First-principles data

Within PET-OMat-S+D3(BJ) (machine-learned potential), B2PSb [P-4m2] is found to have a V/N of 14.4 A^3/atom.